Calculated properties

Q: What does r2SCAN meta-GGA give for Be2GeSiAs3P (P1)?
A: The harmonic mean of the directional hole effective masses is 0.229 m₀, the VRH shear modulus G is 63.69 GPa, the E_VRH is 152.6 GPa, the energy relative to the composition-weighted average of Be2GeSiP4 and Be2GeSiAs4 in their I-4 forms is 3.773 meV/atom, the Voigt-Reuss-Hill Poisson ratio ν_VRH is 0.198 and the polycrystalline longitudinal sound velocity is 6.391 km s⁻¹.